DFT results

We ran DFT-r2SCAN on CNbTa in P3m1 and found that its net magnetic moment μ is 0.00 μ_B/atom.
When HoPd2Ge2 in I4/mmm is calculated with PBEsol, Reuss's bound at 300 K, the Reuss-averaged bulk modulus at 300 K (PBEsol) is 118.1 GPa.
We ran DFT-r2SCAN on AlAu2Li in Fm-3m and found that its ΔH_f is -0.55 eV per atom.
When PbS2Sn in P21/m is calculated with r2SCAN+rVV10, the net magnetic moment μ is 0.00 μ_B/atom.
We ran an independent-particle absorption spectrum (r2SCAN+rVV10, shifted to HSE06's gap) on Br2Cl2Te in C2/c and found that its double refraction for 589 nm light is 0.157, its index of refraction n for 589 nm light is 2.34 and its calculated energy of the absorption threshold above the fundamental gap is 0.09 eV.
When Cd2(AsO4)F in C2/c is calculated with DFT-HSE06, the calculated smallest direct gap is 3.89 eV.
We ran DFT-r2SCAN on Pt3Ge2 in Cmcm and found that its α_sol (flat surface) is 41 %, its negative of the ratio of the real to the imaginary part of the permittivity at 633 nm is 0.15, its R(633 nm) is 57 % and its T_vis (daylight, 10 nm thick film) is 27 %.
We ran rev-vdW-DF2 on NNaZn in P63/mmc and found that its net magnetic moment μ is 0.00 μ_B/atom.